Simulation summary

Crystal & Space group & lab value & Method & Result \\
\hline
rhombohedral Na$_4$Sc$_3$NpS$_8$ & R$\bar{3}$m, rhombohedral & - & r2SCAN & largest magnetic moment from the spin density integrated over an atomic sphere 3.51 μB \\
Cl$_4$Cs$_2$I$_2$Os & I4/mmm, No. 139 & - & r2SCAN+rVV10 & largest magnetic moment from the spin density integrated over an atomic sphere 1.20 μB \\
monoclinic K$_3$TlPa$_2$Te$_6$ & C2/m, monoclinic & - & r2SCAN+rVV10 & largest magnetic moment from the spin density integrated over an atomic sphere 1.04 μB \\
TaFeAl & Imma & - & r2SCAN & largest magnetic moment from the spin density integrated over an atomic sphere 2.25 μB; total energy of the lowest non-AM ordering minus that of the lowest AM ordering -172 meV per magnetic atom \\
monoclinic CsKMnCl$_4$ & P2$_1$/m, monoclinic & - & r2SCAN+U+rVV10 & largest magnetic moment from the spin density integrated over an atomic sphere 4.27 μB \\
monoclinic Cs$_3$Sc$_2$NpS$_6$ & C2/m, monoclinic & - & r2SCAN+rVV10 & largest magnetic moment from the spin density integrated over an atomic sphere 3.58 μB \\
RbMnBr3 & P63/mmc & ordered moment 3.6 μB (CsNiCl3 type, for Mn, extrapolated to 0 K, neutron diffraction) & r2SCAN+U+rVV10 & largest magnetic moment from the spin density integrated over an atomic sphere 4.53 μB; total energy of the lowest non-AM ordering minus that of the lowest AM ordering -0.5 meV per magnetic atom \\
rhombohedral LaMo$_3$(BO$_3$)$_4$ & R32, rhombohedral & - & r2SCAN+U & largest magnetic moment from the spin density integrated over an atomic sphere 1.76 μB \\
orthorhombic CrNiRh & Imm2, orthorhombic & - & r2SCAN & largest magnetic moment from the spin density integrated over an atomic sphere 2.50 μB \\
RaMnS2 & Cmcm & - & r2SCAN+rVV10 & largest magnetic moment from the spin density integrated over an atomic sphere 3.99 μB \\
tetragonal BaCr$_2$P$_2$ & I4/mmm, tetragonal & - & r2SCAN & largest magnetic moment from the spin density integrated over an atomic sphere 2.80 μB \\
eldfellite (sodium iron(III) sulfate) & - & - & r2SCAN+U & largest magnetic moment from the spin density integrated over an atomic sphere 4.03 μB \\